Computed values

tetragonal Zn<sub>4</sub>PdCa<sub>2</sub>Si<sub>3</sub> (P-4m2, no. 115), gallium at the zinc position (site 3 of 3), substituted fraction x = 1/12 / r²SCAN / unit cell dimension a 4.081 Å / unit-cell parameter c 10.67 Å / average bond length at the dopant site (5 nearest neighbors) 2.509 Å / relative change in volume per atom 0.252 %